Calculated properties

Q: What does DFT (PBEsol) give for PtPdTeSe3 (Pc)?
A: The density of states within about 0.4 eV of the Fermi energy is 0.317 states/eV per atom.